At the r²SCAN, from the elastic constants level, CuBe₃AlO₅ in R3m, #160 shows a compressional wave speed in the polycrystal of 9.58 km s⁻¹, a v_t (polycrystal) of 5.53 km s⁻¹ and an elastic Debye temperature of 904 K.
According to rev-vdW-DF2, from the elastic constants, HfMoTe₂SeS in P3̄m1, #164 has a compressional wave speed in the polycrystal of 3.09 km s⁻¹, a v_t (polycrystal) of 1.81 km s⁻¹ and an elastic Debye temperature of 189 K.
At the r²SCAN, from the elastic constants level, La₅NdAl₆O₁₈ in P321, #150 shows a compressional wave speed in the polycrystal of 7.36 km s⁻¹, a v_t (polycrystal) of 4.19 km s⁻¹ and an elastic Debye temperature of 618 K.
According to r²SCAN, from the elastic constants, AlSiCN in P3m1, #156 has a compressional wave speed in the polycrystal of 11.47 km s⁻¹, a v_t (polycrystal) of 6.97 km s⁻¹ and an elastic Debye temperature of 1047 K.